DFT results

Compound; Space group; System; Theory; Median free path (heat carriers) [nm]; Median speed (heat carriers) [km/s]; Median lifetime (heat carriers) [ps]
AlP; P42/mnm; at 600 K; r2SCAN; 57; 4.0; 13